Ti₃CrCN₃ in R3m | PBEsol | cell parameter a: 2.986 angstrom | cell parameter along the c axis: 28.63 angstrom
antiperovskite La3AlN in Pm-3m, Ge substituting for Al, 1 in 8 | r²SCAN | cell parameter a: 5.092 angstrom | average distance from the dopant site to its 12 nearest neighbors: 3.578 angstrom | relative variation of the volume per atom: -0.573 %
ScPt₂Zn in P4/mmm | r²SCAN | cell parameter a: 3.325 angstrom | cell parameter along the c axis: 5.768 angstrom | crystal density: 13.04 g/cm³ | average nearest-neighbour interatomic distance: 2.741 angstrom | shortest nearest-neighbor distance: 2.723 angstrom
TiV₂MoO₆ in R3 | r²SCAN (remark: doubtful) | cell parameter a: 5.033 angstrom | cell parameter along the c axis: 14.33 angstrom